bare (110) face of GaP, reaction H2O(g) → OH* + H* (dissociative adsorption; OH goes to the Ga atom and H to the P atom) at two bonded surface atoms (bare Ga and bare P), cell area 1.25 nm²; r²SCAN+rVV10 (remark: charges from the smooth valence density); Bader partial charge q of the P reaction center in the transition state -0.73 e; Bader partial charge q of the Ga reaction center in the transition state 1.08 e; Bader partial charge q of the O reaction center in the transition state -1.20 e; Bader partial charge q of the H reaction center in the transition state 0.21 e